compound	case	method	remark	result
polar Pca2₁ orthorhombic HfO₂	(111)-oriented layer strained biaxially by +3%, whole-crystal polarization flip where former spacer layers turn polar and former polar layers turn into spacers	r2SCAN	not checked against measurements	switching barrier 23.3 meV per formula unit; spontaneous polarization (half the charge switched along c) 41.3 μC/cm²
Ca-doped polar orthorhombic ZrO₂ (Pca2₁) with Ca on 3.12% of cation sites and charge-compensating vacancies on 1.56% of O sites	stress-free, one Zr₃₁CaO₆₃ SQS, homogeneous ferroelectric reversal, oxygen shifting across the cation planes via the Pbcm phase	r2SCAN	not checked against measurements	switching barrier 143.1 meV per formula unit; energy of the reversed state relative to the start, with the dopants left in place 0.0 meV per formula unit; spontaneous polarization (half the charge switched along c) 66.6 μC/cm²
wurtzite AlN with La on 25% of the cation sites, with the dopants filling whole columns along c	stress-free, Al36La12N48 cell, lowest unconstrained path found for polarization reversal in 48 formula units	HSE06 on r²SCAN+rVV10 geometries	not checked against measurements	switching barrier 61.7 meV per formula unit
wurtzite Al0.75Sc0.25N with Ga on 16.7% of the cation sites	(0001) film at -1% biaxial strain, one quasi-random Al28Sc12Ga8N48 cell, uniform polarization reversal through the layered hexagonal structure	r2SCAN	not checked against measurements	switching barrier 410.0 meV per formula unit; energy of the reversed state relative to the start, with the dopants left in place 4.7 meV per formula unit